Computed values

Calculations on an unsupported (010) nanosheet comprising 6 cationic layers of orthorhombic Pca21-ZrO2 (c-axis polarization, 4 H2O added to each side of the slab, in-plane cell area 27 Å²) with r²SCAN on r²SCAN+rVV10 geometries (remark: the same calculation in r2SCAN+rVV10 missed its lab check; the bare film is only metastable) yield a reaction energy per H2O taken up by the bare film (negative if exothermic) of -1.164 eV.
Calculations on an unsupported (011) nanosheet comprising 8 cationic layers of orthorhombic Pca21-Hf0.5Zr0.5O2 (polarization along c, Hf and Zr on alternating planes, (1×2) surface cell of 75 Å² with 1 extra F⁻ on the positive side and 1 F on O sites on the negative side) with r²SCAN on r²SCAN+rVV10 geometries (remark: not checked against measurements; includes the effect of the field from its faces' net charge; the bare film is only metastable) yield an energy change ΔE on adding charges to the faces of the bare film by uptake of HF and loss of H2O (per pair, negative when favoured) of -4.571 eV.